Ga5SbN4As2 [P3m1] by GGA-PBEsol => electronic DOS in a window of about ±0.4 eV centered on the Fermi energy 0.157 states/eV per atom
NiCo3RuSi10 [Imm2], (001) plane strained biaxially by +3%, remaining dimensions unchanged by GGA-PBEsol => electronic DOS in a window of about ±0.4 eV centered on the Fermi energy 0.411 states/eV per atom, strain energy 28.25 meV atom⁻¹, half-trace of the in-plane stress tensor (compression negative) 10.72 GPa
Ni6ScC2Te2 [Pm], (100) in-plane biaxial strain of +1.2% by GGA-PBE => electronic DOS in a window of about ±0.4 eV centered on the Fermi energy 0.573 states/eV per atom
Heusler LiAg2Sn [Fm-3m] by DFT-LDA (remark: doubtful) => electronic DOS in a window of about ±0.4 eV centered on the Fermi energy 0.238 states/eV per atom